Crystal, Case, Method, Remark, Result
Co adatom on Si-terminated fluorite CoSi2(311), most stable bulk-truncated termination, r²SCAN, not checked against measurements; its lowest form is Si vacancy plus Si adatom plus Co adatom; a lower path may exist; this ideal face wouldn't be stable in equilibrium, "magnitude of the imaginary phonon frequency at the diffusion saddle point, across [0-11] 3.2 THz"
adsorbed Si atom on Pd-terminated Pd2Si(10-11) (Fe2P type), most stable bulk-truncated termination, r²SCAN, "not checked against measurements; the crystal distorts easily, so it may depend on the cell; the path runs obliquely to this direction", "unstable-mode frequency at the saddle point, [010] hop (magnitude) 1.3 THz"